DFT results

Calculations on YTaN2O in Pmc21 with DFT-PBEsol yield a static dielectric constant of 42.9.